Calculated properties

compound & space group & system & functional & remark & result \\
\hline
wurtzite ZnO & P63mc & interstitial Be, in the lowest form on its migration path & DFT-PBEsol & not checked against measurements & relaxation volume (charge +2, Fermi level at the valence band top) 13.0 Å³; relaxation volume (charge +2, Fermi level at the conduction band bottom) 16.2 Å³ \\
rock-salt MgO with 2 Be for Mg in 16 formula units & - & one quasi-random cell, (111) film clamped to the lattice of NbN, space group P1 & r2SCAN+rVV10 & not checked against measurements & mean bond length of Be 1.607 Å; shortest bond of Be 1.575 Å; effective coordination number of Be 3; largest displacement of Be from its ideal site 0.98 Å; mean bond length of Mg 2.138 Å; shortest bond of Mg 2.006 Å \\
reaction BH(CO)(g) + e⁻ → BH⁺(g) + CO(g) + 2e⁻ & - & - & ωB97M-V//ωB97X-D3(BJ) & not checked against measurements & thermochemical threshold energy at 0 K 11.66 eV \\
hydroxylated α-cristobalite SiO$_2$(101) (single silanols, 4.9 OH/nm²) & - & C atom (in C4H12N, which has no bond to the surface; bonded to 3 H and C; one of 2 alike) of reacted HNEt2 (turned into C4H12N (with H from the slab, with no bond to the surface)), coverage = 0.61/nm2 & r2SCAN ΔSCF on r2SCAN+rVV10 geometries & its lab check passed, but had no case like this; other products may be lower & core-level C 1s binding energy (from the vacuum level of the adsorbate-free surface, calibrated to one measured line) 290.92 eV \\
hydrogenated a-Si containing 10 atomic percent hydrogen (represented by H$_{12}$Si$_{108}$) & - & reaction Si-H + H2O → Si-OH + H2 of one molecule with one Si-H bond, at one 1.5 Å bond picked for a low transition state, with the attacked Si bonded to H at 1.50, Si at 2.32, Si at 2.37 and Si at 2.38 Å, and the leaving H to 1 Si & PBE0-D3(BJ) on r2SCAN+rVV10 geometries & barely checked against measurements; a learned potential made the glass; other bonds change too; some cells of the glass have a lower form; probably about 0.2 eV too low, to judge by coupled cluster on molecules & transition-state energy (relative to the free gas and the empty glass) 1.48 eV \\
a parallel bilayer of PtS2 on HfS2 in AbC CaB stacking & - & sites lettered from the bottom, anions in capitals, strained to a common lattice & rev-vdW-DF2 & not checked against measurements & electrostatic potential step (vacuum above minus below) 78.1 mV \\
the gas-phase dissociative electron attachment e⁻ + ZrF3(NH2) → ZrF3⁻ + NH2 & - & - & PBE0-D3(BJ)//ωB97X-D3(BJ) & not checked against measurements & thermochemical threshold energy at 0 K 3.35 eV \\
amorphous Ga-Zn-O with Ga:Zn = 1:2 & - & O atom (neighbours Ga at 1.84 Å (which has 4 O), Zn at 1.93 Å (3 O), Zn at 2.14 Å (4 O); 2.18 Å from the defect) at an O vacancy holding one H (charge 0; as H on metal; the missing O was bonded to 1 Ga and 2 Zn; nearest metals Ga at 1.8 Å, Zn at 1.9 Å, Zn at 2.1 Å, Zn at 3.0 Å and Ga at 3.4 Å) & DFT (r2SCAN) & a learned potential made the glass; this form is never the stable one in HSE06 & net s spin on the atom (in its PAW sphere) 0.004 electrons; net p spin on the atom (in its PAW sphere) 0.053 electrons \\